First-principles data

Calculations on Hf(NO3)4 adsorbed on SiOCH, modeled as methylated amorphous SiO2 with 2.8 Si-CH3 and 1.4 OH per nm² (10 Pa gas pressure, 1.45 nm² cell) with transition-state theory on HSE06-D3(BJ)//r2SCAN+rVV10 (remark: not checked against measurements; one patch of a glass that a learned potential made; the slab may have a lower form) yield a log₁₀ of the equilibrium fractional surface coverage of the undissociated molecule at 250 °C, reactions excluded of -7.1.